Computed values

Q: What does DFT (PBE) give for tiemannite (HgSe)?
A: The zone-center TO phonon frequency is 110 cm-1.
Experimentally, it has a zone-centre TO phonon of 121 cm⁻¹ (cubic).

Task: estimate the revPBE+D3 result for cubic InAs [F-43m].
Answer: zone-center TO phonon frequency 213 cm-1
Experiment gives InAs (F-43m) a zone-centre TO phonon of 27.1 meV (300 K).